Simulation summary

Compound, Space group, System, Functional, Remark, Energy of substitution [eV]
TaNb2N3, "P-3m1, No. 164", "substitutional Zr impurity at the Nb site (site 1 of 2), 1 of 16 replaced", hybrid DFT (HSE06), -, -0.89
wolframite-type scandium orthoniobate, -, "substitutional K impurity at the Sc site, 1 of 8 replaced", hybrid DFT (HSE06), -, 10.63
CaMg5As4, "P-3m1, No. 164", "substitutional Al impurity at the Mg site (site 1 of 3), 1 of 35 replaced", DFT (PBEsol), -, 1.69
PdIn, "Pm-3m, No. 221", "substitutional Mo impurity at the Pd site, 1 of 16 replaced", MS0, doubtful: it includes the strain energy of another functional's geometry, 2.10
MnCo2, "Fd-3m, No. 227", "substitutional Fe impurity at the Mn site, 1 of 8 replaced", DFT (PBEsol), -, 0.02
BaSc2O4, "I41/amd, No. 141", "substitutional Pb impurity at the Sc site, 1 of 8 replaced", DFT (PBEsol), -, 6.78
1T-ZrTe2, P-3m1, "Pt substituting for Zr, 1 in 9", DFT-LDA, doubtful: it includes the strain energy of another functional's geometry, 2.96
β1-trinickel silicide, -, "substitutional Pd impurity at the Ni site, 1 of 24 replaced", DFT (PBEsol), -, 0.43
Hf3TiSe4Te4, P3m1, "Bi substituting for Se (site 3 of 4), 1 in 12", r²SCAN+D3(BJ), -, 2.97
Sr2RuAlO6, "Fm-3m, No. 225", "substitutional Ba impurity at the Sr site, 1 of 8 replaced", SCAN+rVV10, not the ground state; doubtful: it includes the strain energy of another functional's geometry, 0.38
Hf4S4Se3Te, "P3m1, No. 156", "substitutional As impurity at the S site (site 1 of 4), 1 of 12 replaced", DFT-LDA, doubtful: it includes the strain energy of another functional's geometry, 2.44
Y2Au3Al4Sn, "C222, No. 21", "substitutional Hg impurity at the Al site (site 1 of 3), 1 of 12 replaced", DFT (PBEsol), doubtful: it relaxed to a cell whose proportions differ from the given one's by over 8%, 1.22
Ta3B2, "P4/mbm, No. 127", "substitutional Zn impurity at the Ta site (6-fold site), 1 of 18 replaced", DFT (r2SCAN), -, 3.78
GeSi2, "P63/mmc, No. 194", "substitutional Ga impurity at the Ge site, 1 of 12 replaced", AM05, doubtful: it includes the strain energy of another functional's geometry, 0.21
Y2ScAlN4, "C2/m, No. 12", "substitutional La impurity at the Y site, 1 of 8 replaced", r²SCAN+SOC, "doubtful: the cells may differ in a second way, such as a distortion that only some of them made, so their differences needn't come from the stated change", 1.57
InGaAl3Sb5, "P1, No. 1", "substitutional Zn impurity at the Al site (site 3 of 3), 1 of 9 replaced", hybrid DFT (HSE06), doubtful: it includes the strain energy of another functional's geometry, 0.83